Computed values

With PBEsol on rescaled r²SCAN geometries, we obtain for one additional O atom incorporated in an amorphous Ti42C17N41 matrix (in one cell, at the highest saddle of the easiest endless path, with nearby atoms Ti 1.80, N 2.20, Ti 2.22 Å away, without zero-point energy) (remark: not checked against measurements; a cell of the glass isn't fully settled; the settled glass's own saddles weren't calculated, which makes the barrier unsure; for H in metallic glasses such barriers are mostly above the measured ones; a learned potential made the glass) an E_a per atom for permeation from triplet O2(g) of -0.83 eV and a diffusion activation energy of 2.89 eV.
Calculations on an extra He atom in amorphous TaN (mean over cells, without zero-point energy) with PBEsol on rescaled r²SCAN geometries (remark: not checked against measurements; one hop may have a higher saddle; an unconverged hop may be higher; the chain of hops may not join up in DFT; for H in metallic glasses such barriers are mostly above the measured ones; a learned potential made the glass) yield an E_P per atom, from He gas of 3.69 eV and a diffusion activation energy of 3.01 eV.
Calculations on one additional O atom incorporated in an amorphous Ni50Zr50 matrix (mean over cells, without zero-point energy) with r²SCAN (remark: not checked against measurements; for H in metallic glasses such barriers are mostly above the measured ones; a learned potential made the glass) yield an E_a per atom for permeation from triplet O2(g) of -3.63 eV.
With PBEsol on rescaled r²SCAN geometries, we obtain for an extra N atom in amorphous Ti35Si22N43 (in one cell, at the highest saddle of the easiest endless path, with nearby atoms Si 1.81, Ti 1.93, Ti 1.95, Si 1.98 Å away, without zero-point energy) (remark: not checked against measurements; exchange with the host's own atoms wasn't searched, and may be easier; for H in metallic glasses such barriers are mostly above the measured ones; a learned potential made the glass) a permeability activation energy E_Φ per atom referenced to N2(g) of 0.07 eV and a diffusion activation energy of 1.63 eV.
With RPBE on rescaled r²SCAN geometries, we obtain for an extra He atom in amorphous Ta36Si14N50 (mean over cells, without zero-point energy) (remark: not checked against measurements; a cell of the glass isn't fully settled; the settled glass's own saddles weren't calculated, which makes the barrier unsure; for H in metallic glasses such barriers are mostly above the measured ones; a learned potential made the glass) an E_P per atom, from He gas of 3.40 eV.
Calculations on an extra F atom in amorphous Ta50Si20N30 (in one cell, at the highest saddle of the easiest endless path, with nearby atoms Ta 2.11, Ta 2.17, N 2.31, N 2.37, Ta 2.40, Ta 2.48, Ta 2.65 Å away, without zero-point energy) with PBEsol on rescaled r²SCAN geometries (remark: not checked against measurements; for H in metallic glasses such barriers are mostly above the measured ones; a learned potential made the glass) yield a permeability activation energy E_Φ per atom referenced to F2(g) of -0.90 eV.
With PBEsol on rescaled r²SCAN geometries, we obtain for an extra Br atom in amorphous TaN (mean over cells, without zero-point energy) (remark: not checked against measurements; a saddle's energy may be too low, if the glass itself settled; a cell of the glass isn't fully settled; the settled glass's own saddles weren't calculated, which makes the barrier unsure; for H in metallic glasses such barriers are mostly above the measured ones; a learned potential made the glass) a permeability activation energy E_Φ per atom referenced to Br2(g) of 5.00 eV.
Calculations on one additional B atom incorporated in an amorphous TaN matrix (in one cell, at the highest saddle of the easiest endless path, with nearby atoms N 2.02, N 2.09, Ta 2.14, Ta 2.20, Ta 2.21, Ta 2.36, Ta 2.43 Å away, without zero-point energy) with RPBE on rescaled r²SCAN geometries (remark: not checked against measurements; for H in metallic glasses such barriers are mostly above the measured ones; a learned potential made the glass) yield an E_a,P per atom (α-rhombohedral B as reference) of 2.33 eV.
With r²SCAN, we obtain for an extra Cl atom in amorphous Ru80P20 (in one cell, at the highest saddle of the easiest endless path, with nearby atoms Ru 2.18, Ru 2.22, Ru 2.23, Ru 2.28, Ru 2.54, Ru 2.71 Å away, without zero-point energy) (remark: not checked against measurements; for H in metallic glasses such barriers are mostly above the measured ones; a learned potential made the glass) a permeability activation energy E_Φ per atom referenced to Cl2(g) of 4.46 eV and a diffusion activation energy of 2.40 eV.
Calculations on one additional O atom incorporated in an amorphous Ti35Al15N50 matrix (in one cell, at the highest saddle of the easiest endless path, with nearby atoms Al 1.75, Al 1.81, Al 1.93, Al 2.18 Å away, without zero-point energy) with PBEsol on rescaled r²SCAN geometries (remark: not checked against measurements; the glass itself settled at a saddle, which makes this unsure; one hop may have a higher saddle; for H in metallic glasses such barriers are mostly above the measured ones; a learned potential made the glass) yield an E_a per atom for permeation from triplet O2(g) of -2.07 eV and a diffusion activation energy of 3.10 eV.
With PBEsol on rescaled r²SCAN geometries, we obtain for one additional Cl atom incorporated in an amorphous Ta50Si20N30 matrix (mean over cells, without zero-point energy) (remark: not checked against measurements; a lower path may have been missed; the chain of hops may not join up in DFT; for H in metallic glasses such barriers are mostly above the measured ones; a learned potential made the glass) a permeability activation energy E_Φ per atom referenced to Cl2(g) of 3.73 eV.
Calculations on one additional B atom incorporated in an amorphous WN matrix (in one cell, at the highest saddle of the easiest endless path, with nearby atoms N 1.48, N 1.50, W 2.14, W 2.31, W 2.60 Å away, without zero-point energy) with r²SCAN (remark: not checked against measurements; for H in metallic glasses such barriers are mostly above the measured ones; a learned potential made the glass) yield an E_a,P per atom (α-rhombohedral B as reference) of 2.41 eV.
With PBEsol on rescaled r²SCAN geometries, we obtain for one additional O atom incorporated in an amorphous Ti47N33O20 matrix (mean over cells, without zero-point energy) (remark: not checked against measurements; a cell of the glass isn't fully settled; the settled glass's own saddles weren't calculated, which makes the barrier unsure; one hop may have a higher saddle; an unconverged hop may be higher; exchange with the host's own atoms wasn't searched, and may be easier; for H in metallic glasses such barriers are mostly above the measured ones; a learned potential made the glass) an E_a per atom for permeation from triplet O2(g) of -1.92 eV.
With RPBE on rescaled r²SCAN geometries, we obtain for an extra C atom in amorphous Ta50N32O18 (in one cell, at the highest saddle of the easiest endless path, with nearby atoms Ta 2.02, Ta 2.03, Ta 2.16, Ta 2.20 Å away, without zero-point energy) (remark: not checked against measurements; a cell of the glass isn't fully settled; the settled glass's own saddles weren't calculated, which makes the barrier unsure; for H in metallic glasses such barriers are mostly above the measured ones; a learned potential made the glass) a Q_perm per atom, from diamond of 1.98 eV.
Calculations on one additional S atom incorporated in an amorphous TiN matrix (in one cell, at the highest saddle of the easiest endless path, with nearby atoms N 1.66, Ti 2.29, Ti 2.35, Ti 2.47, Ti 2.82 Å away, without zero-point energy) with RPBE on rescaled r²SCAN geometries (remark: not checked against measurements; one hop may have a higher saddle; for H in metallic glasses such barriers are mostly above the measured ones; a learned potential made the glass) yield an E_a per atom for permeation from triplet S2(g) of 2.30 eV.
Calculations on one additional S atom incorporated in an amorphous Ti37Al27C36 matrix (in one cell, at the highest saddle of the easiest endless path, with nearby atoms Al 2.24, Al 2.25, Al 2.35, Ti 3.14, Ti 3.14, Ti 3.28 Å away, without zero-point energy) with r²SCAN (remark: not checked against measurements; a cell of the glass isn't fully settled; the settled glass's own saddles weren't calculated, which makes the barrier unsure; for H in metallic glasses such barriers are mostly above the measured ones; a learned potential made the glass) yield an E_a per atom for permeation from triplet S2(g) of -0.03 eV.